First-principles data

We ran GGA-PBEsol on Cd3HgZn2Te6 [P3m1] and found that its elastic stiffness coefficient c13 is 28.86 GPa, its elastic stiffness coefficient c33 is 77.48 GPa, its elastic stiffness coefficient c44 is 14.05 GPa, its Poisson's ratio (Voigt–Reuss–Hill average) is 0.334, its aggregate compressional wave velocity V_P is 3.242 km s⁻¹ and its transverse elastic wave velocity in the polycrystal is 1.618 km s⁻¹.

When LaHBr2 [#160] is calculated with rVV10, the elastic stiffness coefficient c13 is 10.92 GPa, the elastic stiffness coefficient c33 is 31.25 GPa, the elastic stiffness coefficient c44 is 7.83 GPa and the Poisson's ratio (Voigt–Reuss–Hill average) is 0.258.

We ran GGA-PBEsol on BaCu2In [R-3m] and found that its elastic stiffness coefficient c13 is 19.70 GPa, its elastic stiffness coefficient c33 is 65.46 GPa, its elastic stiffness coefficient c44 is 11.04 GPa, its Drude ħω_p (rms average over x, y and z) is 4.915 eV, its basal-plane Drude plasma energy ħω_p is 5.720 eV and its ρ_0λ averaged over transport directions is 14.53 10⁻¹⁶ Ω m².

When ordered Be2ZnS1.5Se1.5 [#156] is calculated with GGA-PBEsol, the elastic stiffness coefficient c13 is 40.03 GPa, the elastic stiffness coefficient c33 is 182.4 GPa, the elastic stiffness coefficient c44 is 37.76 GPa, the Poisson's ratio (Voigt–Reuss–Hill average) is 0.264, the aggregate compressional wave velocity V_P is 5.906 km s⁻¹ and the transverse elastic wave velocity in the polycrystal is 3.347 km s⁻¹.

We ran GGA-PBEsol on KLi2BN2 [#139] and found that its elastic stiffness coefficient c13 is 36.03 GPa, its elastic stiffness coefficient c33 is 99.96 GPa, its elastic stiffness coefficient c44 is 18.31 GPa, its Poisson's ratio (Voigt–Reuss–Hill average) is 0.289, its aggregate compressional wave velocity V_P is 6.657 km s⁻¹ and its transverse elastic wave velocity in the polycrystal is 3.625 km s⁻¹.

When Zr2Rh2AsP [P-4m2] is calculated with GGA-PBEsol, the elastic stiffness coefficient c13 is 136.8 GPa, the elastic stiffness coefficient c33 is 233.7 GPa, the elastic stiffness coefficient c44 is 74.42 GPa, the Poisson's ratio (Voigt–Reuss–Hill average) is 0.335, the aggregate compressional wave velocity V_P is 5.731 km s⁻¹ and the transverse elastic wave velocity in the polycrystal is 2.856 km s⁻¹.

When VRuCo2 [#123] is calculated with HSE06, the elastic stiffness coefficient c13 is 199.8 GPa, the elastic stiffness coefficient c33 is 457.9 GPa, the elastic stiffness coefficient c44 is 211.2 GPa, the Poisson's ratio (Voigt–Reuss–Hill average) is 0.268, the aggregate compressional wave velocity V_P is 7.171 km s⁻¹ and the transverse elastic wave velocity in the polycrystal is 4.039 km s⁻¹.

When SrLiBi [#194] is calculated with GGA-PBEsol, the elastic stiffness coefficient c13 is 18.59 GPa, the elastic stiffness coefficient c33 is 43.48 GPa, the elastic stiffness coefficient c44 is 28.69 GPa, the Poisson's ratio (Voigt–Reuss–Hill average) is 0.176, the aggregate compressional wave velocity V_P is 3.386 km s⁻¹ and the transverse elastic wave velocity in the polycrystal is 2.123 km s⁻¹.

We ran GGA-PBEsol on SrIrO6I [#149] and found that its elastic stiffness coefficient c13 is 55.24 GPa, its elastic stiffness coefficient c33 is 100.7 GPa, its elastic stiffness coefficient c44 is 41.58 GPa, its Poisson's ratio (Voigt–Reuss–Hill average) is 0.299, its aggregate compressional wave velocity V_P is 4.877 km s⁻¹ and its transverse elastic wave velocity in the polycrystal is 2.612 km s⁻¹.

When CaLa2ZrO6 [#148] is calculated with SG4, the elastic stiffness coefficient c13 is 39.60 GPa, the elastic stiffness coefficient c33 is 139.2 GPa, the elastic stiffness coefficient c44 is 48.66 GPa, the Poisson's ratio (Voigt–Reuss–Hill average) is 0.260, the aggregate compressional wave velocity V_P is 5.526 km s⁻¹ and the transverse elastic wave velocity in the polycrystal is 3.146 km s⁻¹.

We ran GGA-PBEsol on AuSnAs [#156] and found that its elastic stiffness coefficient c13 is 77.88 GPa, its elastic stiffness coefficient c33 is 112.8 GPa, its elastic stiffness coefficient c44 is 52.39 GPa, its Poisson's ratio (Voigt–Reuss–Hill average) is 0.365, its aggregate compressional wave velocity V_P is 3.369 km s⁻¹ and its transverse elastic wave velocity in the polycrystal is 1.554 km s⁻¹.

When MgSc3Mn2 [#123] is calculated with GGA-PBEsol, the elastic stiffness coefficient c13 is 52.71 GPa, the elastic stiffness coefficient c33 is 87.35 GPa, the elastic stiffness coefficient c44 is 48.22 GPa, the maximum atom-resolved spin moment is 1.864 μ_B, the Poisson's ratio (Voigt–Reuss–Hill average) is 0.281 and the aggregate compressional wave velocity V_P is 5.342 km s⁻¹.

We ran GGA-PBEsol on SrRuPb2O6 [#148] and found that its elastic stiffness coefficient c13 is 56.29 GPa, its elastic stiffness coefficient c33 is 128.4 GPa, its elastic stiffness coefficient c44 is 36.50 GPa, its maximum atom-resolved spin moment is 0.864 μ_B, its Poisson's ratio (Voigt–Reuss–Hill average) is 0.334 and its aggregate compressional wave velocity V_P is 4.091 km s⁻¹.

We ran HSE12 on MgScTa [#156] and found that its elastic stiffness coefficient c13 is 20.84 GPa, its elastic stiffness coefficient c33 is 198.2 GPa, its elastic stiffness coefficient c44 is 38.23 GPa, its Poisson's ratio (Voigt–Reuss–Hill average) is 0.289, its aggregate compressional wave velocity V_P is 4.694 km s⁻¹ and its transverse elastic wave velocity in the polycrystal is 2.556 km s⁻¹.

When Sc2RhNi [P4/mmm] is calculated with HSE06, the elastic stiffness coefficient c13 is 101.7 GPa, the elastic stiffness coefficient c33 is 176.8 GPa, the elastic stiffness coefficient c44 is 55.46 GPa, the Poisson's ratio (Voigt–Reuss–Hill average) is 0.320, the aggregate compressional wave velocity V_P is 5.579 km s⁻¹ and the transverse elastic wave velocity in the polycrystal is 2.868 km s⁻¹.

When NaBC [#187] is calculated with GGA-PBEsol, the elastic stiffness coefficient c13 is 4.16 GPa, the elastic stiffness coefficient c33 is 220.7 GPa, the elastic stiffness coefficient c44 is 47.75 GPa, the Poisson's ratio (Voigt–Reuss–Hill average) is 0.186, the aggregate compressional wave velocity V_P is 10.37 km s⁻¹ and the transverse elastic wave velocity in the polycrystal is 6.438 km s⁻¹.